First-principles data

We ran transition-state theory on rev-vdW-DF2//r2SCAN+rVV10 on the reaction [C10H22Si]H* + RuO4 → [C10H22Si]ORuO2(OH)* at a full inhibitor layer of (dimethylamino)dimethyl(octyl)silane (bound by SiMe2(nOct)(NMe2) + H* → SiC10H23* + C2H7N; 2.8 per nm²) on amorphous SiO2 with 4.1 OH per nm² (1.45 nm² cell, gas at 10 Pa) (remark: not checked against measurements; one patch of a glass that a learned potential made; the reference layer relaxed to a lower form; the slab has a lower form; with estimated vibrations) and found that its E_a(from adsorbed state, 250 °C) in the Arrhenius rate law is 0.90 eV, its log10 k_fwd (k_fwd in s⁻¹, adsorbed reactant) at 250 °C is 3.7, its log10 of the rate constant of the reverse reaction in s⁻¹ at 250 °C is -0.2 and its log10 of the probability of reaction per gas-surface collision at 250 °C is -8.4. When the reaction TiBr4 → TiBr3* + Br* on bare TiN(100) slab (1.16 nm² slab cell, gas phase at 10 Pa) is calculated with transition-state theory on rev-vdW-DF2//r2SCAN+rVV10 (remark: this method missed its lab check on sticking probabilities; its electronic state is in doubt), the E_a(from adsorbed state, 250 °C) in the Arrhenius rate law is 0.99 eV, the log10 k_fwd (k_fwd in s⁻¹, adsorbed reactant) at 250 °C is 3.8, the log10 of the rate constant of the reverse reaction in s⁻¹ at 250 °C is 11.4 and the log10(r_fwd / s⁻¹) per site at 250 °C, reverse reaction neglected is 3.6. We ran transition-state theory on rev-vdW-DF2//r2SCAN+rVV10 on the reaction [C6H5FN]* + MoCl5 → Cl* + [C6H5FN]MoCl4 at a full inhibitor layer of FC6H4NH2 (bound by FC6H4NH2 + OH* → C6H5NF* + H2O; 3.6 per nm²) on amorphous Al2O3 surface with an OH density of 7.2 nm⁻² (1.11 nm² slab cell, gas phase at 10 Pa) (remark: not checked against measurements; from a constrained structure, not a true saddle; one patch of a glass that a learned potential made; the adsorbed precursor is ionized, so this holds only at about one per cell; the constraint may raise the top; the slab has a lower form; with estimated vibrations) and found that its E_a(from adsorbed state, 400 °C) in the Arrhenius rate law is 1.43 eV and its log10 k_fwd (k_fwd in s⁻¹, adsorbed reactant) at 400 °C is -0.4. We ran transition-state theory on r2SCAN+rVV10 on the reaction N-H* + Hf(MeCp)2Me(OMe) → N-Hf(MeCp)2(OMe)* + CH4 (Hf(MeCp)2Me(OMe) = methoxo(methyl)bis(methylcyclopentadienyl)hafnium) on dimerized Si(100)-(2×1) slab bearing one NH2 per dimer along one side of the row and one H per dimer along the other (1.18 nm² slab cell, gas phase at 10 Pa) (remark: this method missed its lab check on sticking probabilities; crowded by its periodic images) and found that its E_a(from adsorbed state, 250 °C) in the Arrhenius rate law is 1.01 eV, its log10 of the prefactor of the reaction from the adsorbed state in s⁻¹ at 250 °C is 11.5 and its log10 k_fwd (k_fwd in s⁻¹, adsorbed reactant) at 250 °C is 1.7.